Computed values

## baddeleyite-type HfO2, Cu in an interstitial position, charge +2, spin 1/2, about Ci symmetry, nucleus: O with 1 Cu at 1.90 Å and 3 Hf at 2.14 to 2.20 Å, 1.9 Å from the atom with the most spin, mean of 2 alike
HSE06 results
oxygen-17 hyperfine interaction tensor eigenvalue closest to zero: -15.8 MHz
intermediate-magnitude principal value of the ¹⁷O hyperfine tensor: -15.9 MHz
¹⁷O HFC principal value Aii (greatest in magnitude): -65.6 MHz
core contribution to the ¹⁷O Fermi contact term: 13.2 MHz

## α-Al2O3, N in an interstitial position, charge +2, spin 1/2, about C1 symmetry, nucleus: O with 4 Al at 1.87 to 1.93 Å, 2.28 Å from the atom with the most spin
HSE06 results
remark: a lower, rearranged state exists
oxygen-17 hyperfine interaction tensor eigenvalue closest to zero: -4.41 MHz
intermediate-magnitude principal value of the ¹⁷O hyperfine tensor: -4.67 MHz
¹⁷O HFC principal value Aii (greatest in magnitude): -23.4 MHz
core contribution to the ¹⁷O Fermi contact term: 4.66 MHz

## low quartz (SiO2), Ga substitutional on Si adjacent to H in an interstitial position, charge +1, spin 1/2, about C1 symmetry, nucleus: O with 1 Si at 1.60 Å and 1 Ga at 1.74 Å, 3.01 Å from the atom with the most spin
HSE06 results
remark: HSE06, which gave the structure, may spread the hole too far
oxygen-17 hyperfine interaction tensor eigenvalue closest to zero: 8.16 MHz
intermediate-magnitude principal value of the ¹⁷O hyperfine tensor: 8.37 MHz
¹⁷O HFC principal value Aii (greatest in magnitude): -17.6 MHz
core contribution to the ¹⁷O Fermi contact term: 7.12 MHz

## MgO (space group Fm-3m), C on O's site, charge +3, spin 1/2, about Cs symmetry, nucleus: O with 6 Mg at 2.07 to 2.15 Å, 2.48 Å from the atom with the most spin
HSE06 results
remark: this charge is never the stable one
oxygen-17 hyperfine interaction tensor eigenvalue closest to zero: -17.6 MHz
intermediate-magnitude principal value of the ¹⁷O hyperfine tensor: -17.6 MHz
¹⁷O HFC principal value Aii (greatest in magnitude): -45.8 MHz
core contribution to the ¹⁷O Fermi contact term: 7.33 MHz

## monoclinic ZrO2, As substitutional on Zr, charge -2, spin 1/2, about C1 symmetry, nucleus: O with 1 As at 1.85 Å and 2 Zr at 2.04 to 2.19 Å, 1.85 Å from the atom with the most spin
HSE06 results
remark: this charge is never the stable one
oxygen-17 hyperfine interaction tensor eigenvalue closest to zero: 0.53 MHz
intermediate-magnitude principal value of the ¹⁷O hyperfine tensor: 0.70 MHz
¹⁷O HFC principal value Aii (greatest in magnitude): -24.4 MHz
core contribution to the ¹⁷O Fermi contact term: 6.12 MHz

## ZnO, Fe substitutional on Zn, charge +1, spin 5/2, about C3v symmetry, nucleus: O with 4 Zn at 1.96 to 2.00 Å, 3.21 Å from the atom with the most spin
HSE06 results
oxygen-17 hyperfine interaction tensor eigenvalue closest to zero: -0.04 MHz
intermediate-magnitude principal value of the ¹⁷O hyperfine tensor: 0.76 MHz
¹⁷O HFC principal value Aii (greatest in magnitude): 0.76 MHz
core contribution to the ¹⁷O Fermi contact term: -0.02 MHz

## InGaZnO4 (space group P2/m, monoclinic), N substitutional on O adjacent to the In vacancy, Ga and Zn ordered in rows, charge 0, spin 1, on the In site with 6 O at a mean 2.19 Å and the O site with 1 Ga and 3 In at a mean 2.15 Å, about C1 symmetry, nucleus: O with 2 Ga at 1.87 to 2.19 Å and 2 Zn at 1.95 to 1.97 Å, 3.06 Å from the atom with the most spin
HSE06 results
oxygen-17 hyperfine interaction tensor eigenvalue closest to zero: -3.96 MHz
intermediate-magnitude principal value of the ¹⁷O hyperfine tensor: -4.06 MHz
¹⁷O HFC principal value Aii (greatest in magnitude): -9.24 MHz
core contribution to the ¹⁷O Fermi contact term: 1.26 MHz

## HfZrO4 (space group Pc, monoclinic), oxygen–zirconium divacancy, polar orthorhombic phase, Hf and Zr in alternate (001) planes, charge -1, spin 1/2, on the O site with 1 Hf and 2 Zr at a mean 2.11 Å, about C1 symmetry, nucleus: O with 2 Hf at 2.09 Å, 1 O at 2.21 Å and 1 Zr at 2.73 Å, with the most spin
HSE06 results
remark: this charge is never the stable one
oxygen-17 hyperfine interaction tensor eigenvalue closest to zero: 64.4 MHz
intermediate-magnitude principal value of the ¹⁷O hyperfine tensor: 66.3 MHz
¹⁷O HFC principal value Aii (greatest in magnitude): -264 MHz
core contribution to the ¹⁷O Fermi contact term: 94.6 MHz